HSE06 run on wurtzite gallium mononitride (P63mc, #186), Fe atom occupying a Ga lattice site paired with a Sn atom occupying a Ga lattice site, charge +1, spin 5/2, about Cs symmetry, nucleus: Ga with 4 N at 1.92 to 1.97 Å, 3.23 Å from the atom with the most spin, mean of 2 alike (remark: the isotropic part lacks core polarization) finished: Fermi contact term for ⁶⁹Ga = 6.98 MHz, anisotropic part (A∥ − a_iso)/2 of the ⁶⁹Ga hyperfine interaction = 1.07 MHz
r2SCAN on HSE06 geometries run on beta-gallium sesquioxide, Al atom occupying a Ga lattice site paired with a Zn atom occupying a Ga lattice site, charge +1, spin 1, on the Ga site with 4 O at a mean 1.84 Å and the Ga site with 6 O at a mean 2.00 Å, about C1 symmetry, nucleus: Ga with 4 O at 1.82 to 1.92 Å, 1.92 Å from the atom with the most spin (remark: the isotropic part lacks core polarization; in a test radical the isotropic part was over 25% off the all-electron value) finished: Fermi contact term for ⁶⁹Ga = -31.8 MHz, anisotropic part (A∥ − a_iso)/2 of the ⁶⁹Ga hyperfine interaction = -0.62 MHz
r2SCAN on HSE06 geometries run on ZB gallium monoarsenide, interstitial Ir, charge +2, spin 1/2, about Cs symmetry, nucleus: Ga with 1 Ir at 2.43 Å, 3 As at 2.66 to 2.74 Å and 3 Ga at 2.67 to 2.70 Å, part of the defect, 2.43 Å from the atom with the most spin (remark: the isotropic part lacks core polarization; in a test radical the isotropic part was over 25% off the all-electron value) finished: Fermi contact term for ⁶⁹Ga = -22.4 MHz, anisotropic part (A∥ − a_iso)/2 of the ⁶⁹Ga hyperfine interaction = 1.91 MHz